Calculated properties

CdGeSe₃ in C222
functional: r2SCAN+rVV10
mean atomic volume: 27.2 Å^3/atom

O3-NaVS₂ in R-3m
functional: r2SCAN+rVV10
E_f: -1.34 eV per atom

ordered Cd₀.₃₇₅Zn₀.₆₂₅Br₂ in C2
functional: r2SCAN+rVV10
E_f: -0.99 eV per atom

Ca₂HfN₂ in R-3m
functional: r2SCAN+rVV10
mean atomic volume: 16.8 Å^3/atom

ordered NaCuSe₀.₅S₀.₅ in P-6m2
functional: r2SCAN+rVV10
calculated Kane energy EP of the lowest direct interband transition: 1.95 eV

BeGa₂O₄ in Pnma
functional: HSE
calculated electronic band gap: 5.39 eV

ordered BeSe₀.₅S₀.₅ in R3m, temperature: 300
functional: Boltzmann equation in PET-MAD, on a structure that the potential relaxed and DFT didn't
average κL at 300 K (MLIP, BTE): 76.76 W/m·K
BTE-calculated κ_latt in the direction of easiest heat flow at 300 K (ML interatomic potential): 86.54 W/m·K
lattice thermal conductivity along the least conductive direction at 300 K (BTE, machine-learned potential): 57.19 W/m·K
κph anisotropy ratio (max/min, 300 K, MLFF + BTE): 1.51
average isotopically pure lattice thermal conductivity at 300 K (BTE, machine-learning potential): 104.14 W/m·K
MLIP-predicted mean relative line width of the phonon modes at 300 K from the Peierls-Boltzmann equation: 0.28 %

Tl₂Ca₂O₅ in C2/m, temperature: 300
functional: Boltzmann equation in PET-MAD, on a structure that the potential relaxed and DFT didn't
coherence fraction κC/κL at 300 K (MLIP, BTE): 18.37 %
Γ_4ph/Γ_total of heat-carrying modes (300 K, BTE, ML potential): 9.0 %
phonon MFP at 50% of cumulative κL at 300 K from the Boltzmann transport equation with an MLIP: 8.8 nm
lattice thermal conductivity κa at 300 K (Boltzmann transport, ML potential): 1.99 W/m·K
b-axis lattice thermal conductivity at 300 K (machine-learned interatomic potential, phonon BTE): 3.95 W/m·K
phonon thermal conductivity along the c axis at 300 K from the BTE with an ML potential: 1.58 W/m·K

KBaBiUO₇ in Imma, temperature: 300
functional: Boltzmann equation in r2SCAN
average κL at 300 K (BTE, r2SCAN): 1.88 W/m·K
r2SCAN BTE phonon thermal conductivity κph in the direction of poorest heat conduction at 300 K: 1.62 W/m·K
ratio of maximum to minimum directional lattice thermal conductivity at 300 K from the Boltzmann transport equation with the r2SCAN functional: 1.30
mean ratio of phonon line width to phonon frequency at 300 K (DFT-BTE, r2SCAN): 4.41 %
proportion of κL due to wave-like phonon tunnelling at 300 K (Boltzmann equation, r2SCAN): 23.58 %

KAlSn₅ in P1
functional: r2SCAN+rVV10
mean atomic volume: 32.4 Å^3/atom

Hf4C3N in R-3m, (01-18) surface
functional: r²SCAN
electron work function: 3.24 eV

lithium metaborate in I-42d, temperature: 300, grain: 20
functional: HSE
highest principal lattice thermal conductivity at 300 K from the Peierls–Boltzmann equation with the HSE06 hybrid functional: 38.21 W/m·K
HSE06-BTE average κ_lat at 300 K with no isotope scattering: 37.45 W/m·K
fraction of the scattering of heat-carrying phonons arising from four-phonon (4ph) processes in an HSE06 Boltzmann transport calculation at 300 K: 4.1 %
HSE06 BTE mean free path Λ50 at 50% thermal conductivity accumulation at 300 K: 74.2 nm
κL along a at 300 K (HSE06, BTE): 35.15 W/m·K
lattice thermal conductivity along the b axis at 300 K from the Boltzmann transport equation with HSE06: 35.15 W/m·K

Co₇Ni in P-6m2
functional: r²SCAN
E_f: 0.01 eV per atom

Sc₃GaO in Pm-3m
functional: r²SCAN
mean atomic volume: 16.3 Å^3/atom

SrAgHfTaO₆ in P2₁
functional: r²SCAN
theoretical density: 8.40 g/cc
signed distance to the hull of all other phases (positive above): 19 meV atom⁻¹
cohesive energy of the solid: 6.58 eV per atom

HfNb2S9 in P21/m
functional: vdW-DF-cx
theoretical density: 4.97 g/cc
signed distance to the hull of all other phases (positive above): 31 meV atom⁻¹
DOS at EF: 0.22 per eV per atom

La₇Mo₇O₃₀ in R-3
functional: r2SCAN+U
theoretical density: 6.09 g/cc
signed distance to the hull of all other phases (positive above): 1 meV atom⁻¹

zeta-Nb₄C₃
functional: r²SCAN
mean atomic volume: 12.5 Å^3/atom

BP₃O₆N₂ in P1
functional: G0W0 from r2SCAN
calculated lowest direct G₀W₀ quasiparticle gap including SOC: 9.60 eV
calculated G0W0+SOC direct–fundamental gap difference: 0.32 eV

ordered Rb₀.₇₅K₀.₂₅GaO₂ in P2₁/c
functional: r2SCAN+rVV10
mean atomic volume: 15.7 Å^3/atom

CuTaO₃ in R-3c
functional: r2SCAN+U
signed distance to the hull of all other phases (positive above): 47 meV atom⁻¹

Al₂MoO₆ in P4₂/mnm
functional: r2SCAN+U
theoretical density: 4.73 g/cc
signed distance to the hull of all other phases (positive above): 51 meV atom⁻¹

MgBeSe₂ in R3m
functional: r2SCAN+rVV10
calculated electronic band gap: 3.14 eV

KZr₅N₆ in P-6m2
functional: r²SCAN
mean atomic volume: 13.1 Å^3/atom

Sr₂LuTaN₄ in P2/c
functional: HSE
calculated direct band gap: 1.78 eV
theoretical density: 8.43 g/cc
signed distance to the hull of all other phases (positive above): 129 meV atom⁻¹

LaVO4 in P21/c, temperature: 600
functional: HSE
highest principal lattice thermal conductivity at 600 K from the Peierls–Boltzmann equation with the HSE06 hybrid functional: 1.49 W/m·K
HSE06-BTE average κ_lat at 600 K with no isotope scattering: 1.35 W/m·K
fraction of the scattering of heat-carrying phonons arising from four-phonon (4ph) processes in an HSE06 Boltzmann transport calculation at 600 K: 17.2 %
HSE06 BTE mean free path Λ50 at 50% thermal conductivity accumulation at 600 K: 2.8 nm
κL along a at 600 K (HSE06, BTE): 1.22 W/m·K
lattice thermal conductivity along the b axis at 600 K from the Boltzmann transport equation with HSE06: 1.33 W/m·K

La₂Cu₂O₅ in Pbam
functional: HSE06, on the structure from r2SCAN+U, of the electrons alone, at long wavelengths
Δn: 0.179
optical refractive index: 2.299

Li₂PbMg₃O₆ in C2/m
functional: HSE
calculated direct band gap: 3.75 eV

Ca4MgNi in F-43m
functional: revTPSS
theoretical density: 2.24 g/cc
DOS at EF: 0.80 per eV per atom

CeCmO₄ in R-3m
functional: r²SCAN
E_f: -3.36 eV per atom

ordered AuIn₀.₅Ga₀.₅Te₂ in Pccm
functional: r2SCAN's bands fitted to HSE06's (with spin-orbit coupling)
HSE06+SOC band gap of the bands used: 1.16 eV

barium metavanadate in Pbam
functional: r2SCAN+rVV10
E_f: -2.83 eV per atom
lab value: BaV2O6 (C222): formation enthalpy = -2282 kJ/mol (298 K)